Formula	Symmetry	Theory	ΔE(VB1–VB2) [eV]
In1 Li1 O8 W2	No. 15	r²SCAN	0.02
C₄H₈N₂O₆U	No. 15	r²SCAN+rVV10	0.03
Bi1 Cd1 H1 Sr1	No. 129	r²SCAN	0.00
Cl4 In1 Na1 Zn1	No. 11	r²SCAN+rVV10	0.00
Br1 P1 Se1	No. 14	r²SCAN+rVV10	0.22
Pr2SiO4Te	P21/c	r²SCAN	0.16
Mg3Sb2	R-3c	r²SCAN+rVV10	0.37
C7H6N2O8	C2	r²SCAN+rVV10	0.18
HgPdCl6	P-31c	r²SCAN+rVV10	0.00
Bi3 In1 S6	No. 160	r²SCAN+rVV10	0.20
Br6 La1 Pb1 Tl1	No. 163	r²SCAN+rVV10	0.14
aragonite CaCO₃	-	r²SCAN	0.00
C₃H₆P₂O₃	No. 31	r²SCAN+rVV10	0.00
Cl6 Na2 Rb1 Sc1	No. 5	r²SCAN+rVV10	0.00
Ag1 F6 Na1 Zn2	No. 15	r²SCAN	0.00
F6 K2 Rb3 Tl1	No. 12	r²SCAN	1.48
K3AsO3Se	P21/m	r²SCAN	0.00
K3 O6 Sc2 Tm1	No. 12	r²SCAN	0.00
Al1 Cs1 P2 S5 Se2	No. 5	r²SCAN+rVV10	0.13
As1 Li1 O6 Te1	No. 163	r²SCAN	0.00
Ce1 Cs1 F5	No. 14	r²SCAN	0.00
Ga2 In6 O8 Pd1	No. 225	r²SCAN	0.00
Cd1 Rb2 Se4 Sn1	No. 121	r²SCAN+rVV10	0.00
CH₄N₅Cl	No. 9	r²SCAN+rVV10	0.00